Simulation summary

tetragonal Ru8Si (I4/mmm), uniaxial strain ε = -1.2% along [110] by PET-OMat-S (machine-learned potential) → average volume per atom 13.7 Å³/atom
tetragonal cesium uranate (Cs2UO4) (I4/mmm), +1.5% (001) biaxial strain by DFT (r2SCAN) → average volume per atom 21.1 Å³/atom